First-principles data

rev-vdW-DF2 run on HF on Si-terminated Mo₃Si(110) with 14.8 F atoms per nm² preadsorbed, slab area 1.35 × 10⁻¹⁴ cm² per cell (remark: the surface itself rearranges; the layer rearranges into a lower form than its reference; may include a further rebuilding of the surface) finished: d(F–H) in the adsorbate = 0.94 angstrom